formula  space group  method  theoretical band gap [eV]
ordered CaI0.25Br1.75  Cm  PBE0  5.93